Calculated properties

DFT-PBE run on In8CuAg3 (#21), uniaxially strained by -0.8% along [100] finished: density of states N(E) averaged over approximately E_F ± 0.4 eV = 0.403 states/eV per atom, uniaxial stress σ (positive in tension) = -0.237 GPa